First-principles data

Q: What does optB88-vdW//r2SCAN+rVV10 give for the reaction [C2H3O2]* + HfCp2Me2 → Me* + [C2H3O2]Hf(C5H5)2Me (HfCp2Me2 = bis(cyclopentadienyl)dimethylhafnium) at a full inhibitor layer of acetic acid (bound by AcOH + OH* → C2H3O2* + H2O; 3.4 per nm²) on non-crystalline SiO2 with 4.1 surface OH groups per square nanometer (lateral cell area: 1.45 nm²) (remark: not checked against measurements; a higher saddle may lie on the way; an unconfirmed saddle; one patch of a glass that a learned potential made; the slab has a lower form)?
A: The TS energy relative to separated reactants is 0.10 eV and the transition-state energy relative to the adsorbed state is 1.12 eV.